At the PBEsol level, ScAlO3 (space group R3c) shows a Debye temperature derived from elastic moduli of 779.8 K.